r2SCAN predicts that a Ga atom (bonded to 4 O; 3.48 Å from the defect) at an O vacancy (charge 0; the missing O was bonded to 1 In and 2 Ga; nearest metals Ga at 1.4 Å, Ga at 1.5 Å, In at 3.3 Å, In at 3.4 Å and Ga at 3.5 Å) in amorphous In-Ga-Zn oxide (In:Ga:Zn = 1:2:1) (remark: not checked against measurements; a learned potential made the glass; includes a lasting rearrangement of the glass; with the core hole its sign may differ) has an initial-state contribution to the Ga 1s binding energy shift from the average over Ga atoms in the defect-free film of 0.13 eV and an initial-state contribution to the Ga 1s binding energy shift, referenced to the same atom with no defect present of -0.12 eV. r2SCAN predicts that a Ga atom (bonded to 5 O; to 4 O without the defect; 3.97 Å from the defect) at an O vacancy (charge 0; the missing O was bonded to 3 Ga; nearest metals Ga at 1.6 Å, Ga at 1.7 Å, Ga at 2.3 Å, Ga at 3.2 Å and Ga at 3.3 Å) in a-Ga-Zn-O (cation ratio Ga:Zn = 5:1) (remark: not checked against measurements; a learned potential made the glass; includes a lasting rearrangement of the glass; with the core hole its sign may differ) has an initial-state contribution to the Ga 1s binding energy shift from the average over Ga atoms in the defect-free film of 0.16 eV and an initial-state contribution to the Ga 1s binding energy shift, referenced to the same atom with no defect present of -0.01 eV.